Calculated properties

formula & symmetry & method & remark & result \\
\hline
ordered Sn0.25Ge0.25Si0.5O2 & P1 & BLYP & doubtful & direction-averaged hole mass m_h (harmonic mean) 3.457 m₀ \\
2H-MoTe2 & P63/mmc & LDA & doubtful & direction-averaged hole mass m_h (harmonic mean) 1.487 m₀ \\
Li3NbTeS3 & R3m & PBEsol & - & direction-averaged hole mass m_h (harmonic mean) 1.781 m₀; G_Hill 5.64 GPa; aggregate Young's modulus Y (VRH) 14.43 GPa; max. Γ phonon freq. (computed cell) 476.4 cm^-1; mixing enthalpy with respect to P-43m Li3NbS4 and P-43m Li3NbTe4 -6.579 meV per atom; Voigt-Reuss-Hill Poisson ratio ν_VRH 0.279 \\
ordered HfGe0.5Si0.5O4 & C2/m & RPBE & - & direction-averaged hole mass m_h (harmonic mean) 1.851 m₀ \\